compound & space group & functional & remark & formation enthalpy [eV atom⁻¹] \\
\hline
LiHfRhPb & F-43m, No. 216 & MS2 & - & -0.5 \\
CsLiAgCl2I & P21, No. 4 & r²SCAN+D3(BJ)-ATM+SOC & doubtful: it includes the strain energy of another functional's geometry & -1.6 \\
CdZn4SSe4 & I-4m2, No. 119 & PBEsol & - & -0.7 \\
TiAuAl2 & P4/mmm & BLYP & - & -0.5 \\